Computed values

C₆H₆N₄O₂ (P1̄, #2)
functional: r2SCAN+rVV10
m*h (9° off [110]): 3.1 mₑ
m*h (19° off [11̄1]): 14 mₑ

Mg₂Al₂S₅ (P3̄m1, #164)
functional: r2SCAN+rVV10
in-plane (ab) hole effective mass: 1.4 mₑ

LaAu₂ZnGa₂ (P3̄m1, #164)
functional: DFT (r2SCAN)
average QTAIM atomic volume of La: 23.1 Å³
average QTAIM atomic volume of Au: 24.4 Å³
average QTAIM atomic volume of Zn: 13.5 Å³
average QTAIM atomic volume of Ga: 17.4 Å³

SrCa2Zn6 (P6/mmm)
functional: DFT (r2SCAN)
enthalpy of formation: -0.27 eV/atom

CsTl₂AtF₂ (P2₁/m, #11)
functional: r2SCAN+rVV10
At 6p PDOS per atom integrated over occupied states: 5.3
astatine 6p band centre (filled states only, valence band top at zero): -0.95 eV
F 2p PDOS per atom integrated over occupied states: 5.7
fluorine 2p band centre (filled states only, valence band top at zero): -3.12 eV

Ba₂AgGaS₄ (P2₁/c, #14)
functional: r2SCAN+rVV10 shifted to the HSE06 gap
refractive index n (λ → ∞): 2.32
high-frequency dielectric constant ε∞: 5.41
refractive index n (λ = 589 nm): 2.45
birefringence in the long-wavelength limit: 0.078
optical birefringence at 589 nm: 0.084
Abbe number Vd: 14

EuPt2H6 (P4/mmm)
functional: DFT (r2SCAN)
europium 5d density of states at the Fermi energy per eV per europium atom: 0.16
europium 4f density of states at the Fermi energy per eV per europium atom: 1.57
platinum 5d density of states at the Fermi energy per eV per platinum atom: 0.18
hydrogen 1s density of states at the Fermi energy per eV per hydrogen atom: 0.046

NbIrZn₂ (Pmmn, #59)
functional: DFT (r2SCAN)
density of states at the Fermi level with spin-orbit coupling: 0.26 per eV per atom
binding energy per atom relative to free atoms (SOC included): 4.29 eV/atom

Zr₂MnZn₆ (P3̄m1, #164)
functional: DFT (r2SCAN)
zirconium 4d density of states at the Fermi energy per eV per zirconium atom: 1.25
manganese 3d density of states at the Fermi energy per eV per manganese atom: 0.62
zinc 3d density of states at the Fermi energy per eV per zinc atom: 0.014

TlReOBr₄ (C2/m, #12)
functional: r2SCAN+rVV10
calculated E_gap: 0.00 eV

Zr₆IrC₄ (Cmcm, #63)
functional: DFT (r2SCAN)
CIELAB lightness: 72
color coordinate a*: 2
CIELAB yellow-blue coordinate b*: 1
CIE 1976 a,b chroma: 2

CuSnAsSe3 (P21/m)
functional: DFT (r2SCAN)
enthalpy of formation: -0.18 eV/atom

Y5Ni2 (C2/c)
functional: DFT (r2SCAN)
average net Bader charge per Y atom: 1.07 e
average net Bader charge per Ni atom: -2.67 e

HfZr₂NiRh₂In₃ (Amm2, #38)
functional: DFT (r2SCAN)
ε′(633 nm): 7.1
imaginary part of the dielectric function at 633 nm: 23

InIBr₄ (C2/c, #15)
functional: r2SCAN+rVV10
average QTAIM atomic volume of In: 15.2 Å³
average QTAIM atomic volume of I: 45.8 Å³
average QTAIM atomic volume of Br: 36.4 Å³

La₃CSb (Pm3̄m, #221)
functional: r2SCAN+rVV10
Drude plasma frequency: 4.25 eV
root mean square (RMS) electron velocity on the Fermi surface: 5.20 ×10⁵ m/s
ρλ: 14.5 ×10⁻¹⁶ Ω m²